At the r2SCAN meta-GGA level, K4PdH4Te (space group I4/mmm, No. 139) shows a D_calc of 2.50 g/cm3, an energy relative to the most stable decomposition products of 45 meV atom⁻¹ and a cohesive energy of 2.48 eV per atom.